With PBEsol, we obtain for SnLa₄Se₂S in I4/mmm, no. 139 a bulk modulus K of 70 GPa.

With HSE06+D3(BJ), we obtain for Y₂OS₂ in Cmc2₁, no. 36 a softest optical mode frequency at q = 0 (negative if unstable) of 110.6 cm⁻¹.

Calculations on Mn7Pd in Im-3m with HSE06 yield an elastic modulus C44 of 75.30 GPa, a highest spin magnetic moment among all atomic sites of 4.331 μB, a VRH Poisson's ratio of 0.254, a polycrystalline longitudinal sound velocity of 4.612 km s⁻¹, a S-wave velocity of the polycrystalline material of 2.648 km s⁻¹ and a θ_D from elastic constants of 340.5 K.

With MS-PBEl, we obtain for Zn₃BeO₄ in I-42m, no. 121 a computed direct gap E_g,dir of 1.760 eV.